At the rev-vdW-DF2 level, the surface reaction BN* → B* + N* on the Si-terminated MnP-type RhSi(011) surface (axes b < a < c) shows a B-N distance in the transition state (breaking bond) of 2.24 Å, a magnitude of the transition state's imaginary frequency (rigid slab) of 153 cm-1, a net Bader charge on the adsorbate in the transition state of -1.64 e and a zero-point correction to the forward barrier of -0.06 eV. At the rev-vdW-DF2 level, the elementary step BH2N(C(CH3)(NCH3))(CH3)* → BH2* + Me-amd* on the (111) surface of copper (Me-amd: N,N'-dimethylacetamidinate) shows a B-N distance in the transition state (breaking bond) of 2.72 Å, a magnitude of the transition state's imaginary frequency (rigid slab) of 143 cm-1, a net Bader charge on the adsorbate in the transition state of -0.60 e and a zero-point correction to the forward barrier of -0.10 eV. At the rev-vdW-DF2 level, the reaction BN(C(CH3)(NCH3))(CH3)* → Me-amd* + B* on Ru(0001) (Me-amd: N,N'-dimethylacetamidinate) shows a B-N distance in the transition state (breaking bond) of 2.37 Å, a magnitude of the transition state's imaginary frequency (rigid slab) of 89 cm-1, a net Bader charge on the adsorbate in the transition state of -0.25 e and a zero-point correction to the forward barrier of -0.05 eV. According to rev-vdW-DF2, *BN(C(CH3)(NCH3))(CH3) dissociation to *Me-amd + *B on Ir(111) (Me-amd: N,N'-dimethylacetamidinate) has a B-N distance in the transition state (breaking bond) of 2.70 Å, a magnitude of the transition state's imaginary frequency (rigid slab) of 58 cm-1, a net Bader charge on the adsorbate in the transition state of 0.25 e and a zero-point correction to the forward barrier of -0.05 eV. At the rev-vdW-DF2 level, the reaction BN* → B* + N* on Al-terminated RuAl(100) shows a B-N distance in the transition state (breaking bond) of 2.31 Å, a magnitude of the transition state's imaginary frequency (rigid slab) of 245 cm-1, a net Bader charge on the adsorbate in the transition state of -3.05 e and a zero-point correction to the forward barrier of -0.04 eV. At the rev-vdW-DF2 level, the reaction BN* → B* + N* on Al/Ni-terminated NiAl(110) shows a B-N distance in the transition state (breaking bond) of 2.21 Å, a magnitude of the transition state's imaginary frequency (rigid slab) of 123 cm-1, a net Bader charge on the adsorbate in the transition state of -2.46 e and a zero-point correction to the forward barrier of -0.05 eV.